Simulation summary

1. Zn$_2$InGaO$_5$ (P6$_3$/mmc): r²SCAN+rVV10 shear modulus 56 GPa, Young's modulus E 151 GPa
2. Ti$_{47}$ReIn$_{16}$ (Cm): PBEsol shear modulus 45 GPa, Young's modulus E 119 GPa
3. FeSi-type RuGe: r2SCAN shear modulus 90 GPa, Young's modulus E 232 GPa
4. IrCuZn (C2/m): r2SCAN shear modulus 70 GPa, Young's modulus E 189 GPa
5. LuZn3N3 (P63/mmc): r2SCAN shear modulus 92 GPa, Young's modulus E 232 GPa
6. Na2Ca3Cl8 (R-3m): r2SCAN shear modulus 6.9 GPa, Young's modulus E 18.7 GPa
7. Cr$_8$ZrMo$_7$F$_{48}$ (R$\bar{3}$): r²SCAN+U shear modulus 29 GPa, Young's modulus E 65 GPa
8. AgPtAsS2 (Cmc21): r²SCAN+rVV10 shear modulus 23 GPa, Young's modulus E 63 GPa
9. MgZnS2 (P-4m2): r²SCAN+rVV10 shear modulus 26 GPa, Young's modulus E 69 GPa
10. Lu$_2$Ni$_2$Al (Immm): r2SCAN shear modulus 46 GPa, Young's modulus E 121 GPa
11. Ag$_2$MgGeTe$_4$ (I$\bar{4}$2m): r2SCAN shear modulus 14 GPa, Young's modulus E 37 GPa
12. Cu2CdGeTeSe3 (Cm): r2SCAN shear modulus 24 GPa, Young's modulus E 64 GPa
13. Bi2TeS2 (R3m): r2SCAN shear modulus 15 GPa, Young's modulus E 37 GPa
14. SnGeTe2 (Pm): r²SCAN+rVV10 shear modulus 23 GPa, Young's modulus E 57 GPa
15. In$_7$V$_8$WO$_{28}$ (C2): r²SCAN+U shear modulus 44 GPa, Young's modulus E 120 GPa
16. AlSb (F-43m): r2SCAN shear modulus 33 GPa, Young's modulus E 82 GPa [measured: shear modulus 33 GPa (polycrystal, 298 K), Young's modulus 79.4 GPa (zincblende, isotropic polycrystal average)]
17. SiNF (Pmn2$_1$): r²SCAN+rVV10 shear modulus 56 GPa, Young's modulus E 138 GPa
18. hcp Al (P63/mmc): r2SCAN shear modulus 29 GPa, Young's modulus E 80 GPa [measured: Al (fcc, Fm-3m): shear modulus 26 GPa, Young's modulus 72 GPa (298 K)]
19. Ni$_2$SbTe (P$\bar{6}$m2): r²SCAN+rVV10 shear modulus 49 GPa, Young's modulus E 129 GPa
20. Ba3Ta4O12 (Im-3m): r2SCAN shear modulus 120 GPa, Young's modulus E 301 GPa
21. GaZr$_6$N$_4$ (Cmcm): r2SCAN shear modulus 105 GPa, Young's modulus E 267 GPa
22. Re$_4$As$_6$Se$_3$ (R3m): r²SCAN+rVV10 shear modulus 74 GPa, Young's modulus E 182 GPa
23. Cu$_2$GeTe$_2$S (Imm2): r²SCAN+rVV10 shear modulus 26 GPa, Young's modulus E 69 GPa
24. La$_2$Pd$_2$O$_7$ (Fd$\bar{3}$m): r2SCAN shear modulus 78 GPa, Young's modulus E 203 GPa
25. Ca$_2$MnF$_6$ (P4$_2$/mnm): r²SCAN+U shear modulus 26 GPa, Young's modulus E 69 GPa
26. L21 Co$_2$NbAl: r²SCAN+rVV10 shear modulus 113 GPa, Young's modulus E 287 GPa
27. YMg$_2$Pd$_5$ (I4/mmm): r2SCAN shear modulus 50 GPa, Young's modulus E 133 GPa
28. CsNd$_2$CuSe$_4$ (Cmcm): r2SCAN shear modulus 25 GPa, Young's modulus E 63 GPa
29. Cu2 Hg1 S3 Se1 Sn1 (Cm): r²SCAN+rVV10 shear modulus 23 GPa, Young's modulus E 62 GPa
30. Ni4GaGe (Pmc21): r2SCAN shear modulus 69 GPa, Young's modulus E 186 GPa
31. Au$_2$InGaO$_4$ (P$\bar{3}$m1): r2SCAN shear modulus 43 GPa, Young's modulus E 118 GPa
32. Bi3HfGe6O18 (P1): r2SCAN shear modulus 32 GPa, Young's modulus E 81 GPa